Simulation summary

HSE06 predicts that an O vacancy in amorphous In-Y oxide (In:Y = 5:1) (mean over 3 sites with 4 In around the O site, Fermi level at the conduction band minimum, against ½O2) (remark: a learned potential made the glass; not checked against measurements) has a formation energy of the defect in the +2 charge state of 2.81 eV.
LAK on r²SCAN geometries gives an O atom (bonded to 1 In, 1 Ga and 1 Zn; 3.82 Å from the defect) at an O vacancy (charge +2; the missing O was bonded to 1 In and 2 Ga; nearest metals Ga at 2.0 Å, In at 2.6 Å, Zn at 2.8 Å, Ga at 2.8 Å and Ga at 3.2 Å) in low-density amorphous structure of InGaZnO4 at 5.24 grams per cubic centimetre (remark: such values missed their lab check; a learned potential made the glass; includes a lasting rearrangement of the glass) a ¹⁷O NMR quadrupolar coupling parameter C_Q of 4.64 MHz.
rev-vdW-DF2 predicts that the reaction Al(CH3)3* → Al(CH3)2* + CH3* on Al-terminated γ-TiAl(110) precovered with 8.8 CH3 per nm² (1.37 nm² cell) (remark: this method missed its lab check on clean surfaces' barriers; the layer has a lower arrangement that the search missed; the saddle has no imaginary mode on a rigid slab; the surface itself rearranges; the layer rearranges into a higher form than its reference, and a lower one may exist; the search may have missed a lower arrangement of the layer; may include a further rebuilding of the surface; the layer is metastable; it binds differently on the clean surface) has a transition-state energy relative to that on the clean surface, both referenced to the gas phase of 2.40 eV.
r²SCAN+rVV10 predicts that the Ruddlesden-Popper phase Ba4Ti3O10 ((001) film at 0% biaxial strain, space group Fmm2, the ideal Ruddlesden-Popper cell's axes a ≤ b) (remark: not checked against measurements) has an average Ti polar off-centering along a of 0.101 Å, a site-averaged Ti polar displacement δb of 0.101 Å and an average polar displacement of Ti along c of 0.000 Å.
LDA on r²SCAN+rVV10 geometries gives an unsupported 6-cation-layer (010) slab cleaved from ferroelectric o-Hf0.5Zr0.5O2 (Pca21) (polar axis c, Hf and Zr in alternate planes, at +3% biaxial strain, bare) (remark: not checked against measurements; it may have no barrier to the lower form; only metastable) a surface energy σ (mean of both faces, relative to the equally strained crystal) of 1.84 J/m², an E − E_bulk(monoclinic P21/c, unstrained) of 695.5 meV per cation and a size of the vacuum-level shift from one face to the other of 0.00 eV.
r²SCAN+rVV10 gives polar orthorhombic (Pca21) Hf0.5Zr0.5O2 with Ta on 12.5% of the cation sites and N on 6.25% of the anion sites (stress-free, one quasi-random Hf14Zr14Ta4O60N4 cell, uniform polarization reversal through the tetragonal structure) (remark: the tetragonal structure is distorted) an average volume per cation in the transition-state structure of 33.61 Å3 and a calculated E_gap (at the transition state) of 3.56 eV.
r²SCAN predicts that an In atom (bonded to 5 O; 2.83 Å from the defect) at interstitial H (charge -1; as H on metal; nearest metals Zn at 1.6 Å, In at 1.9 Å, In at 2.8 Å, Ga at 3.1 Å and In at 3.4 Å) in amorphous 3:2:1 indium-gallium-zinc oxide (remark: not checked against measurements; a learned potential made the glass; usually not the lowest form at this charge; includes a lasting rearrangement of the glass; without the cell's charged background, about 0.2 eV higher per unit of positive charge; with the core hole its sign may differ) has an initial-state ΔBE(In 1s) vs. the In mean in the defect-free film of 0.00 eV and an initial-state In 1s core-level shift (CLS) from the same atom's binding energy in the pristine structure of 0.40 eV.
r²SCAN+rVV10//rev-vdW-DF2 predicts that the reaction Hdmap* → dmap* + H* on Al/Cu-terminated η2-CuAl(001) (axes b < c < a) (Hdmap: 1-dimethylamino-2-propanol, dmap: 1-dimethylamino-2-propoxide) (remark: not checked against measurements) has an energy of reaction with all species adsorbed separately of -0.96 eV.
optB88-vdW//rev-vdW-DF2 predicts that CH3(ads) → CH2(ads) + H(ads) on Rh(211) (CH3 precoverage 7.5 nm⁻²) (1.07 nm² cell) (remark: the same calculation in rev-vdW-DF2 missed its lab check on clean surfaces' barriers; the layer rearranges into a higher form than its reference, and a lower one may exist) has an activation energy from the adsorbed reactant of 0.48 eV and a transition-state energy relative to that on the clean surface, both referenced to the gas phase of 1.17 eV.
GGA-PBEsol gives monoclinic (P21/c) HfO2 with Gd on 6.25% of the cation sites and compensating vacancies on 1.56% of the O sites (clamped to the polar phase's (111) plane at +2% biaxial strain, in its own lowest orientation, one quasi-random Hf30Gd2O63 cell) (remark: not checked against measurements) a ΔE relative to the polar Pca2_1 film of -6.4 meV per formula unit.
r²SCAN ΔSCF on r²SCAN+rVV10 geometries gives a surface O atom (bonded to O and 3 La; 2.6 Å below the adsorbate-free surface's top heavy atom) beside reacted Cl2 (split into 2 × Cl (on La)) on hydroxylated hexagonal La2O3(0001) surface at a coverage of 10.0 OH nm⁻² (coverage 0.83 per nm²) (remark: its lab check passed, but had no case like this; one of several forms of this termination; the surface is metastable, as it has a lower form; the substrate's O line converged slowly; other products may be lower) a ΔBE_initial(O 1s) vs. substrate peak of 2.36 eV.
rev-vdW-DF2 gives an adlayer of EtCp on Co/Si-terminated CoSi2(110) (1.21 nm² cell) an electron work function at a surface coverage of 0.8 nm⁻² of 4.36 eV, an adsorbate Bader charge, averaged over the adlayer, at 0.8 adsorbates/nm² of -0.58 e, an electron work function at a surface coverage of 1.6 nm⁻² of 3.96 eV, an adsorbate Bader charge, averaged over the adlayer, at 1.6 adsorbates/nm² of -0.62 e, an electron work function at a surface coverage of 2.5 nm⁻² of 3.86 eV and an adsorbate Bader charge, averaged over the adlayer, at 2.5 adsorbates/nm² of -1.26 e.
BEEF-vdW on rev-vdW-DF2 geometries predicts that an ordered monolayer of the carboxylic acid C13H10O2 (R-COOH → RCOO* + ½ H2, R = biphenyl-4-yl) on bare Ni(111) substrate (3.85 molecules per nm², 2 per cell) (remark: not checked against measurements) has a monolayer formation energy per molecule from the uncoated substrate and the vapor (negative values favorable) of -1.17 eV and a Φ_bare of 5.28 eV.
r²SCAN predicts that tetragonal Sn in I4_1/amd (white-tin-type structure, in shear on (110) along [001], other stresses relaxed) (remark: past the first instability in r2SCAN) has a Sn–Sn distance for the most elongated Sn–Sn neighbor pair under 10.5% shear strain of 3.083 Å, a Sn–Sn distance for the most elongated Sn–Sn neighbor pair under 12.2% shear strain of 3.087 Å, a Sn–Sn distance for the most elongated Sn–Sn neighbor pair under 14% shear strain of 3.092 Å and a Sn–Sn distance for the most elongated Sn–Sn neighbor pair under 17.5% shear strain of 3.096 Å.
r²SCAN with semicore states gives a Ga atom (bonded to 5 O at 1.90 to 2.04 Å) in amorphous In-Ga-O with In:Ga = 1:5 (defect-free, quenched sample 7) (remark: such values missed their lab check; a learned potential made the glass) a ⁷¹Ga quadrupolar coupling constant C_Q of 24.2 MHz.
rev-vdW-DF2 gives a bilayer of H-WSeTe (Te-W-Se from the bottom) on H-WSeTe (Se-W-Te from the bottom) sliding from AbA BcB to AbA CaC stacking (sites lettered from the bottom, anions in capitals) (remark: not checked against measurements) an in-plane lattice parameter a constrained to the monolayer value of 3.414 Å, a change in the electrostatic potential discontinuity, top-side minus bottom-side vacuum of 63.3 mV, a 2D ferroelectric polarization (half the magnitude of the out-of-plane dipole change per area on switching) of 0.280 pC/m, a C11 component of the monolayer's 2D stiffness tensor of 108.9 N/m and a C12 component of the monolayer's 2D stiffness tensor of 17.8 N/m.
PBE0-D3(BJ)//ωB97X-D3(BJ) predicts that the gas-phase dissociation NbPhCl4 → NbCl4 + Ph (remark: not checked against measurements) has a D_0 of 2.07 eV.
PBEsol on r²SCAN geometries gives dissolved Cr in hexagonal Zr in P6_3/mmc (remark: the same calculation in r2SCAN missed its lab check on differences between solutes) an equilibrium activation enthalpy of vacancy-assisted diffusion, with its most stable site as the zero of energy of 2.97 eV.
HSE06 on r²SCAN+rVV10 geometries gives a free-standing (001) film of 4 cation layers cut from θ (C2/m) Al2O3 (indexed on a 11.8 × 2.9 × 5.6 Å cell, bare) (remark: not checked against measurements; it may have no barrier to the lower form; only metastable; the k-mesh can miss a band edge) a depth of the valence band maximum below the higher of the two surface vacuum levels of 9.47 eV, an ionization energy of the surface with the lower vacuum level of 7.04 eV, a depth of the conduction band minimum below the higher of the two surface vacuum levels of 5.47 eV, an electron affinity Eea of the termination with the lower vacuum energy of 3.05 eV and a calculated E_gap (counting any surface states) of 3.99 eV.
RPBE predicts that interstitial B at the Σ5 (210)[001] symmetric tilt grain boundary in CsCl-type NiAl (one B atom per 0.37 nm² of boundary, pulled along its normal at 0 K with the lateral lattice held, 88-site bicrystal 5.7 Å across at its narrowest with boundaries 14 Å apart, strain counted from the clean bicrystal's length, tension positive) (remark: not fully relaxed) has a normal stress σ at a strain of 14.25% of 11.2 GPa, a normal stress σ at a strain of 15% of 10.9 GPa, a normal stress σ at a strain of 18% of 9.4 GPa and a normal stress σ at a strain of 21% of 9.4 GPa.
HSE06 gives N-vacancy defect near the interface between Al2O3 and Al0.25Ga0.75N(0001) (6.1 Å into the Al0.25Ga0.75N from interface 2, the N face, (000-1), of Al0.25Ga0.75N against Al2O3, at a site bonded to 1 Al + 3 Ga) (remark: one site in one model; this method missed its lab check; includes rebonding) a total mass-weighted displacement, +3/+1 of 7.4 amu^½ Å.
PBEsol on HSE06 geometries predicts that La on Zr's site next to Y on Zr's site in ZrSiO4 in I41/amd (charge 0, spin 1, about C1 symmetry, nucleus: Zr with 8 O at 2.05 to 2.30 Å, 2.12 Å from the atom with the most spin) (remark: the defect's images may have set the spin's place) has a ⁹¹Zr nuclear quadrupole coupling constant (NQCC) of -24.6 MHz and a spin density integrated over the atom's Voronoi cell of -0.009 electrons.
r²SCAN on HSE06 geometries gives a Mo-on-Ti substitution in tetragonal SrTiO3 in I4/mcm (charge -1, spin 3/2, about C4h symmetry, nucleus: Ti with 6 O at 1.88 to 1.99 Å, 3.9 Å from the atom with the most spin, mean of 6 alike) (remark: hardly checked against measurements for such a metal; much of the isotropic part may be the PAW potential's error; some of the distortion may be the host's own; the orbital term is left out, and may be large; in a test radical the isotropic part was over 25% off the all-electron value) an A_iso(⁴⁷Ti) of 0.92 MHz.
RPBE predicts that Mo_5 cluster on the clean IrO2(110) surface (unreacted with the surface) (remark: the same calculation in r2SCAN+rVV10 missed its lab check; rests on an intact structure that is metastable against reacting with the surface; the thin slab distorts) has a heaped or upright minus flat-lying energy difference of -0.55 eV.
ωB97M-V/SMD//B3LYP-D4 predicts that H2O + Si(OH)2(OSiH3)(CH2CH2CF3) → SiH3(OH) + Si(OH)3(CH2CH2CF3) (in water) (undissociated molecules at 1 mol/L in pure water, no explicit solvent) (remark: checked against only a few measurements) has a G(products) − G(reactants) at 25 °C of 7.5 kJ mol⁻¹ and an electronic energy of reaction of 19.7 kJ mol⁻¹.
BEEF-vdW on rev-vdW-DF2 geometries predicts that an ordered monolayer of the phosphonic acid C12H24F3O3P (R-PO(OH)2 → RPO3H* + ½ H2, R = 12,12,12-trifluorododecyl) on bare Ta(110) (3.72 molecules per nm², 2 per cell) (remark: this kind of calculation missed its lab check; such changes were mostly too negative) has a coating-induced work function change of -0.82 eV.
RPBE on r²SCAN geometries predicts that one impact of a neutral 15 eV Ar atom on reconstructed F-terminated a-SiO2 surface (incident along the normal, on a line that passes 0.56 Å from F 1.4 Å below the top and 0.92 Å from Si 2.3 Å below the top, slab at 0 K) (remark: not checked against measurements; one trajectory, not a mean; a learned potential made the glass) has a residual energy change ΔE (relaxed slab and departed species at rest minus unperturbed slab and free projectile) of 0.88 eV.
r²SCAN on HSE06 geometries gives W on Hf's site next to Zr on Hf's site in monoclinic HfO2 in P21/c (charge +1, spin 1/2, about C1 symmetry, nucleus: O with 1 W at 2.09 Å and 3 Hf at 2.19 to 2.31 Å, 2.09 Å from the atom with the most spin) (remark: in a test radical the isotropic part was over 25% off the all-electron value) an isotropic hyperfine interaction with the oxygen-17 nucleus of -4.33 MHz and an anisotropic part b of the ¹⁷O hyperfine interaction (A∥ = a_iso + 2b) of -5.75 MHz.
r²SCAN+rVV10 gives Mg-Ti co-doped wurtzite AlN with 16.7% Mg and 16.7% Ti on the cation sites ((0001) film at -3% biaxial strain, one quasi-random Al32Mg8Ti8N48 cell, lowest unconstrained path found for polarization reversal in 48 formula units) an average volume per cation in the transition-state structure of 21.48 Å3, a transition-state c/a ratio of 1.682 and a calculated E_gap (at the transition state) of 1.83 eV.
r²SCAN on HSE06 geometries gives Ge on Si's site next to S on Si's site in diamond cubic Si in Fd-3m (charge +1, spin 1/2, about C3v symmetry, nucleus: Si with 4 Si at 2.35 to 2.36 Å, 5.76 Å from the atom with the most spin, mean of 3 alike) a spin density integrated over the atom's Voronoi cell of 0.017 electrons.
PBEsol ΔSCF on r²SCAN+rVV10 geometries predicts that a surface Ta atom (bonded to 5 N, and to N of the adsorbate; 0.6 Å below the adsorbate-free surface's top heavy atom) beside intact adsorbed NMe3 on distorted form of the adsorbate-free c-TaN(100) surface (coverage 0.65 per nm²) (remark: its lab check passed, but had no case like this; the thin slab distorts; the surface is metastable, as it has a lower form; the slab is probably too thin, so it may be 0.4 eV off; its calibration, in a metal, may not carry over) has a Ta 4f7/2 core-level binding energy relative to EF (calibrated against one experimental peak) of 23.76 eV.
r²SCAN + harmonic transition-state theory gives interstitial Ar (Ar_i) diffusion in tetragonal RuO2 in P4_2/mnm (in the fastest direction, along [001], under 1 bar of Ar, as if the solution stayed dilute and no compound formed) (remark: not checked against measurements; run without spin, though r2SCAN would give the crystal moments; the small cell strains the interstitial, raising its energy; reaching this path from the most stable site may cost more) a log₁₀ of the permeability Φ (atoms m⁻¹ s⁻¹) at 100 °C of -112.7, a log₁₀ of the permeability Φ (atoms m⁻¹ s⁻¹) at 400 °C of -56.1 and a log₁₀ of the permeability Φ (atoms m⁻¹ s⁻¹) at 800 °C of -29.8.